DFT results

HSE06+D3(BJ) run on Y₄Ge₂BrCl₃ (space group Cm, No. 8) finished: formation energy from the elements = -1.89 eV/atom
hybrid DFT (HSE06) run on MnCoNiAl (space group F4̄3m, No. 216) finished: formation energy from the elements = -0.53 eV/atom
optB88-vdW run on YZrBi (space group P4/nmm, No. 129) finished: formation energy from the elements = -0.56 eV/atom
DFT (r2SCAN) run on CaLaIr₂ (space group Fm3̄m, No. 225) finished: formation energy from the elements = -0.39 eV/atom
hybrid DFT (HSE06) run on Mo2Ru (space group Fd-3m) finished: formation energy from the elements = 0.37 eV/atom
PET-OMAD-S (machine-learned potential) run on CdMgSSe (space group P4̄m2, No. 115) finished: formation energy from the elements = -0.95 eV/atom
DFT-PBEsol run on In₄N₂S₂Se (space group C2/m, No. 12) finished: formation energy from the elements = -0.15 eV/atom
AM05 run on Sr₂CaSnTe₄ (space group P2/m, No. 10) finished: formation energy from the elements = -1.29 eV/atom